Computed values

DD-PBE0 on HSE06 geometries run on rutile TiO2 (P42/mnm, #136), fluorine-fluorine pair (F_O–F_O), charge 0, spin 1, about C2 symmetry, nucleus: Ti with 6 O at 1.91 to 2.00 Å, 3.56 Å from the atom with the most spin, mean of 2 alike (remark: hardly checked against measurements for such a metal; the orbital term is left out, and may be large) finished: dipolar hyperfine constant T for ⁴⁷Ti (A∥ = a_iso + 2T) = -0.21 MHz
PBEsol on HSE06 geometries run on wurtzite AlN (P63mc), Li on Al's site next to Ti on Al's site, charge -2, spin 1/2, about Cs symmetry, nucleus: Ti with 4 N at 1.86 to 2.16 Å, part of the defect and with the most spin (remark: transition-metal guests' couplings missed their lab check; the orbital term is left out, and may be large) finished: dipolar hyperfine constant T for ⁴⁷Ti (A∥ = a_iso + 2T) = 13.5 MHz
PBEsol on HSE06 geometries run on MgO (Fm-3m), B on Mg's site next to Ti on Mg's site, charge 0, spin 3/2, about C1 symmetry, nucleus: Ti with 6 O at 2.08 to 2.26 Å, part of the defect and with the most spin (remark: transition-metal guests' couplings missed their lab check; a state with opposed spins is lower; the ground state is unsure; the orbital term is left out, and may be large) finished: dipolar hyperfine constant T for ⁴⁷Ti (A∥ = a_iso + 2T) = -4.59 MHz